{"formula": "Fe adatom on free-standing phosphorene", "xc": "dielectric-dependent range-separated hybrid r²SCAN", "favoured charge state q for E_F in the middle of the gap [e]": 0.00, "upper limit of the stable charge-state range [e]": 1, "minimum stable charge state [e]": -1}
{"formula": "elementary step SiF₂* → SiF* + F* at the Co/Si-terminated (100) surface of CoSi", "xc": "harmonic transition-state theory on optB88-vdW//rev-vdW-DF2", "remark": "the same calculation in rev-vdW-DF2 missed its lab check on barriers", "log10 of the forward rate constant in s⁻¹ at 200 °C": 3.5, "log10 of the forward rate constant in s⁻¹ at 300 °C": 5.0, "log10 of the forward rate constant in s⁻¹ at 400 °C": 6.0, "log10 of the reverse rate constant in s⁻¹ at 300 °C, per site at unit coverages": 11.0, "log10 of the reaction probability per gas-surface collision at 300 °C": 0.0}
{"formula": "polar orthorhombic (Pca21) HfO2 with Gd on 12.5% of the cation sites and Nb on 12.5% of the cation sites", "case": "stress-free, one quasi-random Hf24Gd4Nb4O64 cell, single domain, axis 1 the long one and 3 along the polarization as counted from fluorite", "xc": "r²SCAN+rVV10", "remark": "not checked against measurements", "piezo coefficient d33 [pm/V]": -3.2, "piezo coefficient d31 [pm/V]": -4.6, "piezo coefficient d32 [pm/V]": -2.0, "piezo coefficient d15 [pm/V]": -3.6, "piezo coefficient d24 [pm/V]": 9.1, "effective piezoelectric coefficient d33,f of a clamped film along c [pm/V]": -5.12}
{"formula": "AlSb", "sg": "F-43m", "case": "interstitial Mo", "xc": "HSE06", "remark": "a lower state may be missing; this method missed its lab check", "lowest thermodynamically stable charge state [e]": 0.00}
{"formula": "cubic Sc₂O₃", "sg": "No. 206", "case": "hydrogen-vacancy pair (Hᵢ–V_{Sc}), lowest formation energy configuration for each q", "xc": "HSE06", "remark": "not checked against measurements", "algebraically smallest eigenvalue of P_ij, the elastic dipole tensor, in the -2 charge state with E_F at the valence-band edge (positive if the crystal expands) [eV]": 2.5, "middle eigenvalue of the elastic dipole tensor, charge state -2, E_F at the valence band maximum (positive for lattice expansion) [eV]": 7.9, "maximum eigenvalue of the elastic dipole tensor P_ij for q = -2 and E_F = E_VBM (positive = expansive) [eV]": 8.3}
{"formula": "gaseous GaF(NMe2)2", "xc": "rev-vdW-DF2//r²SCAN+rVV10", "remark": "only r2SCAN+rVV10 has a lab check's verdict", "E_dim per dimer (negative = bound) [eV]": -1.97}
{"formula": "dissociation of CH₃OH* into CH₂OH* and H* on N-terminated ε-TaN(101̄1)", "xc": "r²SCAN+rVV10//rev-vdW-DF2", "remark": "not checked against measurements", "ΔE_rxn (species adsorbed separately) [eV]": -0.71}
{"formula": "missing O atom with H added, near the boundary of amorphous SiO₂ on amorphous InGaZnO₄ (model 2)", "case": "in the amorphous InGaZnO₄, 3.2 Å away from interface 1", "xc": "HSE06", "remark": "one site in one model; a nearby site is lower; a lower state of another sort isn't counted; a lower structure may be missing; the passivant doesn't stay bonded at the defect; binding against interstitial H probably comes from the glass's unlike sites, not an attraction; includes a wider rearrangement of the stack; an unsure charge correction; not checked against measurements", "energy to release H to an interstitial site 5.0 Å into amorphous InGaZnO₄, Fermi level at mid-gap of amorphous InGaZnO₄ [eV]": 1.75}
{"formula": "InGaZnO₄", "sg": "No. 10", "case": "nitrogen in an interstitial position (Nᵢ), Ga and Zn ordered in rows, charge +1, spin 1, about Cs symmetry, nucleus: O with 2 Ga at 1.87 to 2.06 Å and 2 Zn at 1.98 to 1.99 Å, 3.57 Å from the atom with the most spin", "xc": "r²SCAN on HSE06 geometries", "remark": "this charge is never the stable one", "¹⁷O quadrupole coupling constant [MHz]": -2.47, "local spin population from Voronoi analysis [electrons]": 0.018}
{"formula": "bilayer of WSSe (S-W-Se from the bottom) in AbA AcA stacking", "case": "stacking listed bottom to top, anions in uppercase", "xc": "LDA", "remark": "not checked against measurements", "energy relative to AbA BaB stacking [meV per unit cell]": 69.58, "van der Waals gap (distance between facing atomic planes) [Å]": 3.686, "electrostatic potential difference (vacuum above minus vacuum below) [mV]": 1345.2}
{"formula": "the gas-phase reaction CH3CH(CH3)NCHCHO → CH3C(CH3)NCHCHO + H", "xc": "a collision-limit estimate on PBE0-D3(BJ) with Lindemann falloff", "remark": "not checked against measurements", "log₁₀ k_ub (s⁻¹), upper bound at T = 300 °C and p(N₂) = 100 Pa": -10.0}
{"formula": "a free-standing (110) film of 4 cation layers cut from α-PbO2-type (Pbcn) SnO2", "case": "indexed on a 4.7 × 5.7 × 5.2 Å cell, bare", "xc": "r²SCAN+rVV10", "remark": "not checked against measurements; the k-mesh can miss a band edge", "ionisation energy (mean of both faces) [eV]": 7.44, "average electron affinity (EA) of the top and bottom surfaces [eV]": 5.72, "computed electronic band gap (counting any surface states) [eV]": 1.71}
{"formula": "amorphous In₂O₃", "case": "O atom (bonded to 3 In; 3.72 Å from the defect) at interstitial H (charge -1; as a hydroxyl; nearest metals In at 2.9 Å, In at 2.9 Å, In at 2.9 Å, In at 3.0 Å and In at 3.0 Å)", "xc": "r²SCAN", "remark": "not checked against measurements; a learned potential made the glass; it may ionize in a larger cell; metals trap two of the electrons, and in HSE06 such forms are almost never as stable as charge +1; includes a lasting rearrangement of the glass; without the cell's charged background, about 0.2 eV higher per unit of positive charge; with the core hole its sign may differ", "O 1s BE shift (initial state only) vs. mean O BE of the defect-free film [eV]": -0.20, "ΔE_B(O 1s, initial state) with respect to the same site in the defect-free cell [eV]": -0.02}
{"formula": "Hf–Bi pair (neutral atoms, isolated)", "case": "interaction energy as a fraction of the bare internuclear repulsion, lowest state identified", "xc": "scalar-relativistic r²SCAN", "remark": "not checked against measurements", "screening function at an interatomic distance of 0.45 Å": 0.0412, "screening function at an interatomic distance of 0.5 Å": 0.0319, "screening function at an interatomic distance of 0.6 Å": 0.0197, "screening function at an interatomic distance of 0.7 Å": 0.0128, "screening function at an interatomic distance of 0.8 Å": 0.00850, "screening function at an interatomic distance of 0.9 Å": 0.00578}
{"formula": "bare Ru(0001)", "case": "reaction HfCp2Cl2 → Hf(C5H5)2Cl* + Cl* (HfCp2Cl2 = dichlorobis(cyclopentadienyl)hafnium) at a full inhibitor layer of acetic acid (bound by AcOH → C2H3O2* + ½ H2; 7.6 per nm²), 1.57 nm² cell", "xc": "optB88-vdW//r²SCAN+rVV10", "remark": "not checked against measurements; a surface atom is drawn up, over an unknown barrier; an inhibitor lifts off the surface, over an unknown barrier; from a constrained structure, not a true saddle; includes a rearrangement of the surface; the inhibitors move aside, over an unknown barrier", "transition-state energy referenced to the reactants at infinite separation [eV]": 3.16, "surface reaction barrier starting from the adsorbed state [eV]": 3.76, "change in transition-state energy on inhibition, inhibited minus uninhibited, most favourable site on each surface [eV]": 4.70}
{"formula": "RuAl", "sg": "No. 221", "case": "iron diffusion via vacancies, at an Al lattice site with a paired Al vacancy, rich limits bounded by the pure elements or by spontaneously forming vacancies, no competing compounds included", "xc": "optB86b-vdW on r²SCAN geometries", "remark": "the same calculation in r2SCAN missed its lab check; the vacancy wasn't relaxed in its final electronic state; diffusion in real samples may be far faster", "E_a for diffusion, equilibrium c_v, Ru-rich [eV]": 6.24, "E_a for diffusion, equilibrium c_v, Al-rich [eV]": 7.49}
{"formula": "gas-phase dissociative ionization e⁻ + Ru(MeCp)(NH2) → Ru(NH2)⁺ + MeCp + 2 e⁻", "xc": "B2GP-PLYP-D3(BJ)//ωB97X-D3(BJ)", "remark": "not checked against measurements", "minimum energy thermochemically required for the reaction at 0 K [eV]": 12.09}
{"formula": "Ni(CO)4 adsorbed on Ni/Si-terminated NiSi(010) (axes b < a < c)", "xc": "rev-vdW-DF2", "longest C-O bond length in the adsorbate [Å]": 1.43}
{"formula": "Si(110) surface with all other surface sites capped by H", "case": "reaction GeCl2(g) → GeCl2* (addition to dangling bonds; the Ge atom bridges the two sites) at two bonded surface atoms (bare Si and bare Si), 1.25 nm² simulation cell", "xc": "transition-state theory on HSE06-D3(BJ)//r²SCAN+rVV10", "remark": "r2SCAN+rVV10 missed its lab check on barriers; a barrierless path may exist; a lower path may exist", "log10[k(400 °C)/s⁻¹], starting from the adsorbed state": 11.5, "log10[k(600 °C)/s⁻¹], starting from the adsorbed state": 11.7, "log10[k(800 °C)/s⁻¹], starting from the adsorbed state": 11.8, "log10[k(1000 °C)/s⁻¹], starting from the adsorbed state": 11.9}
{"formula": "the reaction NH3* → NH2* + H* on Si-terminated TiSi(210) (axes b < c < a)", "xc": "harmonic transition-state theory on optB88-vdW//rev-vdW-DF2", "remark": "the same calculation in rev-vdW-DF2 missed its lab check on barriers", "log10 of the forward rate constant in s⁻¹ at 200 °C": 0.8, "log10 of the forward rate constant in s⁻¹ at 300 °C": 2.9, "log10 of the forward rate constant in s⁻¹ at 400 °C": 4.3, "log10 of the reverse rate constant in s⁻¹ at 300 °C, per site at unit coverages": 5.1, "log10 of the reaction probability per gas-surface collision at 300 °C": -2.6}
{"formula": "aqueous reaction in which the HO₂⁻ anion oxidizes the silicon–germanium bond of the SiGe model cluster SiH₂(OH)-Ge(GeH₃)₃", "case": "microsolvated by 3 additional H2O, c(etchant) = 1 mol/L, oxidation in multiple steps", "xc": "PBE0-D3(BJ)/SMD//B3LYP-D4", "remark": "this method missed its lab check; ωB97M-V's barriers for Ge and SiGe are far above those from measured etch rates", "free energy of activation ΔG_act (25 °C, max. rise from reactants or any prior minimum) [kJ/mol]": 34.9, "log10 k (Eyring, per bond, k in s⁻¹, 25 °C, 1 M etchant)": 6.7}
{"formula": "reaction Si2H6* → 2 SiH3* on Si-terminated tetragonal MoSi2(112) precovered with 7.3 O per nm²", "case": "periodic surface cell of 1.24 square nanometres", "xc": "RPBE//rev-vdW-DF2", "remark": "the layer has a lower arrangement that the search missed; the surface itself rearranges; counts from the reactant's rearranged layer; may include a further rebuilding of the surface; any barrier to entering the layer is left out; DFT didn't follow the whole path", "saddle-point energy with respect to the gaseous reactant [eV]": 0.77}
{"formula": "the gas-phase dissociation C2Cl4 → CCl2CCl + Cl", "case": "parent molecule: tetrachloroethylene", "xc": "r²SCAN-D4//ωB97X-D3(BJ)", "remark": "not checked against measurements", "bond dissociation energy at 0 K [eV]": 3.65}
{"formula": "gas-phase ligand exchange RhCp(CO)2 + Al(CH3)3 → Rh(CH3)(CO)2 + Al(CH3)2Cp", "xc": "transition-state theory with Eckart tunneling on PBE0-D3(BJ)//ωB97X-D3(BJ)", "remark": "not checked against measurements; in ωB97M-V at 300 °C it's limited by the products' separation, so only an upper bound; part of the path wasn't followed, so the barrier may be higher", "log10 k_HPL at 100 °C (k in cm³/molecule/s)": -29.0, "log10 k_HPL at 200 °C (k in cm³/molecule/s)": -24.6, "log10 k_HPL at 300 °C (k in cm³/molecule/s)": -21.8, "log10 k_HPL at 400 °C (k in cm³/molecule/s)": -20.2}